With HSE06, we obtain for rhombohedral ordered AlP0.2Sb0.8 (#160) ((0001) plane strained biaxially by +1.5%) an electron effective mass of 0.17 m₀.
With PBEsol+D3(BJ), we obtain for Ga3BP4 (I-42m) (at 12 GPa) a cell volume per atom of 16.0 A^3/atom.
With MACE-MPA-0 (machine-learned potential), we obtain for Fe3Ir4 (I4/mmm) a lowest zone-center optical phonon frequency (negative if imaginary) of 57.34 cm⁻¹.
With PBEsol, we obtain for TaSi3C4 (Amm2) a DOS within ~0.2 eV of EF of 0.266 states/eV per atom.
Calculations on LaTi7O12 (Im-3) with MACE-MPA-0 (machine-learned potential) yield a Hill-averaged shear modulus GH of 44.65 GPa, a VRH Young's modulus of 125.5 GPa, a C11 of 323.9 GPa, a C12 of 169.3 GPa, a C44 of 30.40 GPa and a Hill-averaged Poisson ratio of 0.405.
Calculations on triclinic C4H8N3O4As (#1) (cell parameters taken from C4H8N3O4P) with PBEsol+D3(BJ) yield a directionally averaged hole effective mass (harmonic mean) of 5.275 m₀.
Calculations on tetragonal FeNiAl2 (#123) with r2SCAN+rVV10 yield a cell volume per atom of 11.5 A^3/atom.
Calculations on C8H18N2Se4 (C2/m) with LDA yield a directionally averaged hole effective mass (harmonic mean) of 2.311 m₀.